First-principles data

Bi2TeI (R-3m), -1.6% biaxial strain parallel to (0001) by rev-vdW-DF2 -> volume 37 Å³ per atom